According to DFT (r2SCAN), O migration along the Σ5 (210)[001] symmetric tilt grain boundary in fcc Au (remark: this method missed its lab check) has a segregation energy from its most stable site in bulk Au (negative if bound) of -0.54 eV.